DFT results

At the PBEsol level, monoclinic NaN3 shows a clamped-ion dielectric permittivity ε(∞) of 2.37, a lowest Γ-point optical vibrational wavenumber of 119 cm⁻¹, a wavenumber of the highest vibrational mode at the Brillouin zone center with TO–LO splitting of 2249 cm⁻¹ and a 1/ε∞ − 1/ε_0 of 0.224. In experiments on NaN3 (R-3m), the electronic permittivity is 2.2.

According to r2SCAN, orthorhombic ZnSr2As2 in #59 has a clamped-ion dielectric permittivity ε(∞) of 9.12.

According to r2SCAN, monoclinic ordered SrHf0.5Ti0.5O3 in #14 has a clamped-ion dielectric permittivity ε(∞) of 4.75, a lowest Γ-point optical vibrational wavenumber of 57 cm⁻¹, a wavenumber of the highest vibrational mode at the Brillouin zone center with TO–LO splitting of 827 cm⁻¹ and an average polar-mode frequency ⟨ω⟩ of 152 cm⁻¹.

According to r2SCAN, monoclinic W3Y2Cs2O13 in #15 has a clamped-ion dielectric permittivity ε(∞) of 2.93, a lowest Γ-point optical vibrational wavenumber of 8 cm⁻¹ and a wavenumber of the highest vibrational mode at the Brillouin zone center with TO–LO splitting of 975 cm⁻¹.

At the r2SCAN level, Ba2TiSnO6 in Fm-3m shows a clamped-ion dielectric permittivity ε(∞) of 4.87, a lowest Γ-point optical vibrational wavenumber of 127 cm⁻¹, a wavenumber of the highest vibrational mode at the Brillouin zone center with TO–LO splitting of 755 cm⁻¹ and an average polar-mode frequency ⟨ω⟩ of 219 cm⁻¹.

According to r2SCAN, YBiO2Cl2 in P21/m has a clamped-ion dielectric permittivity ε(∞) of 4.42.

At the r2SCAN level, monoclinic K3Bi2P3O12 in #15 shows a clamped-ion dielectric permittivity ε(∞) of 3.23, a lowest Γ-point optical vibrational wavenumber of 42 cm⁻¹ and a wavenumber of the highest vibrational mode at the Brillouin zone center with TO–LO splitting of 1116 cm⁻¹.

According to r2SCAN, cubic U3SrK4O12 in #229 has a clamped-ion dielectric permittivity ε(∞) of 4.06.

At the r2SCAN level, trigonal YCaLiN2 in #156 shows a clamped-ion dielectric permittivity ε(∞) of 6.31.

At the r2SCAN level, α-WNbLiO6 shows a clamped-ion dielectric permittivity ε(∞) of 4.97, a lowest Γ-point optical vibrational wavenumber of 45 cm⁻¹ and a wavenumber of the highest vibrational mode at the Brillouin zone center with TO–LO splitting of 980 cm⁻¹.

At the r2SCAN level, LiAl2Se3I in Cm shows a clamped-ion dielectric permittivity ε(∞) of 4.62.

According to r2SCAN, orthorhombic SnInTlTe4 in #23 has a clamped-ion dielectric permittivity ε(∞) of 9.92.

At the HSE06 level, LiMgBN2 in I-4m2 shows a clamped-ion dielectric permittivity ε(∞) of 2.93, a lowest Γ-point optical vibrational wavenumber of 258 cm⁻¹ and a wavenumber of the highest vibrational mode at the Brillouin zone center with TO–LO splitting of 1885 cm⁻¹.

At the r2SCAN level, LiAuSe in Cmcm shows a clamped-ion dielectric permittivity ε(∞) of 6.46.

According to r2SCAN, monoclinic LaBr3Cl2O4 in #10 has a clamped-ion dielectric permittivity ε(∞) of 4.55.

According to r2SCAN, orthorhombic ThCuKSe3 in #63 has a clamped-ion dielectric permittivity ε(∞) of 5.71, a lowest Γ-point optical vibrational wavenumber of 39 cm⁻¹ and a wavenumber of the highest vibrational mode at the Brillouin zone center with TO–LO splitting of 220 cm⁻¹.

At the r2SCAN level, tetragonal Mg2K3Cl7 in #139 shows a clamped-ion dielectric permittivity ε(∞) of 2.55.

At the HSE06 level, triclinic TiLi2Cs2O4 in #2 shows a clamped-ion dielectric permittivity ε(∞) of 2.98, a lowest Γ-point optical vibrational wavenumber of 47 cm⁻¹ and a wavenumber of the highest vibrational mode at the Brillouin zone center with TO–LO splitting of 811 cm⁻¹.

At the r2SCAN level, Na5CuOTe2 in P4mm shows a clamped-ion dielectric permittivity ε(∞) of 3.78, a frequency of the lowest-lying optical mode of 40 cm⁻¹, a wavenumber of the highest vibrational mode at the Brillouin zone center with TO–LO splitting of 712 cm⁻¹ and a vibrational frequency of sodium moving in phase with its own copies of 160 cm⁻¹.

At the r2SCAN level, cubic NaKSiF6 in #216 shows a clamped-ion dielectric permittivity ε(∞) of 1.81.

At the r2SCAN level, monoclinic Lu6B4O22C4 in #14 shows a clamped-ion dielectric permittivity ε(∞) of 2.93, a lowest Γ-point optical vibrational wavenumber of 39 cm⁻¹ and a wavenumber of the highest vibrational mode at the Brillouin zone center with TO–LO splitting of 1738 cm⁻¹.

According to r2SCAN, xenotime-type ScAsO4 has a clamped-ion dielectric permittivity ε(∞) of 3.84, a lowest Γ-point optical vibrational wavenumber of 96 cm⁻¹, a wavenumber of the highest vibrational mode at the Brillouin zone center with TO–LO splitting of 951 cm⁻¹ and an average polar-mode frequency ⟨ω⟩ of 286 cm⁻¹.

According to r2SCAN, RbTlTiO3 in Cmcm has a clamped-ion dielectric permittivity ε(∞) of 3.84, a lowest Γ-point optical vibrational wavenumber of 43 cm⁻¹ and a wavenumber of the highest vibrational mode at the Brillouin zone center with TO–LO splitting of 842 cm⁻¹.

According to r2SCAN, orthorhombic BiRbCl2F2 in #63 has a clamped-ion dielectric permittivity ε(∞) of 3.24.

According to r2SCAN, KF2 in C2/m has a clamped-ion dielectric permittivity ε(∞) of 2.53.

According to r2SCAN, tetragonal K3VO8 in #121 has a clamped-ion dielectric permittivity ε(∞) of 2.80, a lowest Γ-point optical vibrational wavenumber of 52 cm⁻¹, a wavenumber of the highest vibrational mode at the Brillouin zone center with TO–LO splitting of 965 cm⁻¹ and an average polar-mode frequency ⟨ω⟩ of 69 cm⁻¹.

According to r2SCAN, half-Heusler RuZrTe has a clamped-ion dielectric permittivity ε(∞) of 15.70, a frequency of the lowest-lying optical mode of 181 cm⁻¹, a wavenumber of the highest vibrational mode at the Brillouin zone center with TO–LO splitting of 267 cm⁻¹, a highest principal index of refraction of 3.96 and a ⟨Z*⟩(Ru) of -6.07 e.

According to r2SCAN, trigonal V2LuK3O8 in #164 has a clamped-ion dielectric permittivity ε(∞) of 3.22, a lowest Γ-point optical vibrational wavenumber of 35 cm⁻¹ and a wavenumber of the highest vibrational mode at the Brillouin zone center with TO–LO splitting of 1011 cm⁻¹.

According to r2SCAN, monoclinic HgS2C2N2 in #12 has a clamped-ion dielectric permittivity ε(∞) of 3.88.

At the r2SCAN level, LiBi3O4Br2 in Amm2 shows a clamped-ion dielectric permittivity ε(∞) of 5.18, a lowest Γ-point optical vibrational wavenumber of 62 cm⁻¹, a wavenumber of the highest vibrational mode at the Brillouin zone center with TO–LO splitting of 575 cm⁻¹ and an average polar-mode frequency ⟨ω⟩ of 81 cm⁻¹.

At the r2SCAN level, monoclinic La2PbS4 in #9 shows a clamped-ion dielectric permittivity ε(∞) of 8.59.

According to r2SCAN, Li2SO4 in P63/m has a clamped-ion dielectric permittivity ε(∞) of 2.14.